| compound | case | method | remark | VBM depth below vacuum [eV] |
|---|---|---|---|---|
| calcium indium sulfide (Ca2In2S5) | two-dimensional (2D) nanosheet, two monolayers in the same orientation, sulfur above sulfur | rVV10 | - | 5.8 |
| nickel oxide (NiO2) | two-dimensional (2D) nanosheet, bilayer, parallel stacking, O over Ni | TASK | - | 8.5 |
| HfSSe | two-dimensional (2D) nanosheet, bilayer, parallel stacking, Se over S | r²SCAN+D3(BJ) | doubtful | 6.0 |
| CrSCl | two-dimensional (2D) nanosheet, two monolayers in the same orientation, chlorine above chlorine | rVV10 | doubtful | 6.4 |
| Sb2SSe2 | sheet, two layers, turned 180°, Se over S | r²SCAN+D4 | - | 5.4 |
| ordered GaTe0.5Se0.5 | two-dimensional (2D) nanosheet, bilayer, 0° twist, Se at the hollow site | r²SCAN | doubtful | 5.0 |